First-principles data

In₇Sn₂ [P3̄1m], +0.8% biaxial strain in the (11-20) plane / WC (remark: doubtful) / N(E) within ~0.2 eV of E_F: 0.458 states/eV per atom
MgAl [Pm3̄m] / AM05 / N(E) within ~0.2 eV of E_F: 0.363 states/eV per atom / ⟨v_F⟩: 13.14 10⁵ m/s
Ta₂NbIr [P4₂/mmc] / WC / N(E) within ~0.2 eV of E_F: 0.522 states/eV per atom
YAu₅As [P4/mmm] / HISS / N(E) within ~0.2 eV of E_F: 0.341 states/eV per atom
MAX-phase Hf₂AlC / OFR2 / N(E) within ~0.2 eV of E_F: 0.300 states/eV per atom
CrB-type YSi [Cmcm] / TPSS / N(E) within ~0.2 eV of E_F: 0.524 states/eV per atom / ⟨v_F⟩: 4.442 10⁵ m/s
Cu₂In [Cmcm] / r2SCAN+D3(BJ)-ATM / N(E) within ~0.2 eV of E_F: 0.268 states/eV per atom
ZnCuP [P-62m] / r2SCAN+rVV10 / N(E) within ~0.2 eV of E_F: 0.269 states/eV per atom
NbSe2 [R-3m] / rVV10 / N(E) within ~0.2 eV of E_F: 0.665 states/eV per atom / ⟨v_F⟩: 4.096 10⁵ m/s
Mn₃Sn₂Al [Cmmm] / PBEsol (remark: not the ground state) / N(E) within ~0.2 eV of E_F: 0.761 states/eV per atom / VRH shear modulus G: 48.21 GPa / Hill-averaged Young's modulus: 125.8 GPa / maximum atom-resolved spin moment: 2.405 μ_B / VRH Poisson's ratio: 0.304 / aggregate compressional wave velocity V_P: 4.660 km s⁻¹
TaW₃ [P2/m] / r2SCAN+D3(BJ)-ATM / N(E) within ~0.2 eV of E_F: 0.320 states/eV per atom / ⟨v_F⟩: 7.843 10⁵ m/s / ħω_p (directional average): 6.491 eV / product of resistivity and electron mean free path, averaged over directions: 11.06 10⁻¹⁶ Ω m²
ScRhCuSi [F4̄3m], on the lattice of ScRhCuAl / LDA (VWN) / N(E) within ~0.2 eV of E_F: 0.546 states/eV per atom / ⟨v_F⟩: 4.303 10⁵ m/s
Mn₃Ni₂ [P4/mmm] / LDA (remark: doubtful) / N(E) within ~0.2 eV of E_F: 1.133 states/eV per atom / spin polarization near the Fermi level: -13.74 % / maximum atom-resolved spin moment: 3.288 μ_B
titanium monofluoride [R3̄m] / HSE06+D3(BJ) (remark: doubtful: the average over energy may be far from the value at the Fermi level itself, and can even change the other way) / N(E) within ~0.2 eV of E_F: 0.203 states/eV per atom / ⟨v_F⟩: 1.366 10⁵ m/s
La2NiZnSi2 [Pmm2], on the lattice of Y2NiZnSi2 / r2SCAN+rVV10 / N(E) within ~0.2 eV of E_F: 0.590 states/eV per atom
CdZr₂N [R3̄m] / LAK / N(E) within ~0.2 eV of E_F: 0.411 states/eV per atom / ⟨v_F⟩: 4.654 10⁵ m/s
CuPSe [Pmn2₁] / HSE06 / N(E) within ~0.2 eV of E_F: 0.291 states/eV per atom
iron disilicide [Fm3̄m], +0.5% biaxial strain in the (111) plane / r2SCAN-L / N(E) within ~0.2 eV of E_F: 0.888 states/eV per atom / ⟨v_F⟩: 4.008 10⁵ m/s / E_strain: 0.349 meV per atom / mean biaxial stress (tension positive): 0.975 GPa
RbF₂ [I4/mmm], +3% uniaxial strain along [100] / AM05 / N(E) within ~0.2 eV of E_F: 1.455 states/eV per atom / ⟨v_F⟩: 1.118 10⁵ m/s / E_strain: 1.206 meV per atom / axial stress under uniaxial loading (tensile positive): 0.755 GPa
SrAlF₆ [Fm3̄m], +2.4% biaxial strain in the (001) plane / r²SCAN / N(E) within ~0.2 eV of E_F: 1.735 states/eV per atom / E_strain: 8.368 meV per atom / mean biaxial stress (tension positive): 2.713 GPa
scandium antimonide [P6₃/mmc] / LDA / N(E) within ~0.2 eV of E_F: 0.130 states/eV per atom
Ti₄As₅ [I4/m] / MS-B86bl / N(E) within ~0.2 eV of E_F: 0.392 states/eV per atom
HfTaAg [P4/nmm] / PBEsol / N(E) within ~0.2 eV of E_F: 0.834 states/eV per atom / VRH shear modulus G: 62.33 GPa / Hill-averaged Young's modulus: 164.4 GPa / elastic tensor component C11: 206.9 GPa / elastic tensor component C12: 121.3 GPa / elastic tensor component C13: 126.1 GPa
ScZrSnN [P-6m2], on the lattice of ScTiSnN / rSCAN / N(E) within ~0.2 eV of E_F: 0.291 states/eV per atom
VMoSe₂Te₂ [P6̄m2] / rev-vdW-DF2 / N(E) within ~0.2 eV of E_F: 0.384 states/eV per atom / spin polarization near the Fermi level: -4.27 % / maximum atom-resolved spin moment: 0.782 μ_B
HfV₂C₂N [P3m1], on the lattice of HfTi2C2N / optB86b-vdW / N(E) within ~0.2 eV of E_F: 0.421 states/eV per atom
ScZrMn₄ [F4̄3m] / HSE06 / N(E) within ~0.2 eV of E_F: 0.380 states/eV per atom / spin polarization near the Fermi level: 64.51 % / maximum atom-resolved spin moment: 4.114 μ_B
Sc₂PdCu₂ [I4/mmm] / HSE06 / N(E) within ~0.2 eV of E_F: 0.397 states/eV per atom
Ti₃NbMoAl₃ [P4mm] / PBEsol / N(E) within ~0.2 eV of E_F: 1.121 states/eV per atom
Cu₂ThSb₂ [P3̄m1] / HSE06 / N(E) within ~0.2 eV of E_F: 0.059 states/eV per atom / elastic tensor component C11: 152.7 GPa / elastic tensor component C12: 52.35 GPa / elastic tensor component C13: 42.29 GPa / elastic tensor component C33: 124.7 GPa / elastic tensor component C44: -3.83 GPa
RhPtAl2 [Cmmm], on the lattice of RhNiAl2 / HSE06 (remark: doubtful: it relaxed to a cell whose proportions differ from the given one's by over 8%) / N(E) within ~0.2 eV of E_F: 0.242 states/eV per atom / ⟨v_F⟩: 9.073 10⁵ m/s
Mo₅Al [Cmmm], on the lattice of Ta5Al / r²SCAN / N(E) within ~0.2 eV of E_F: 0.952 states/eV per atom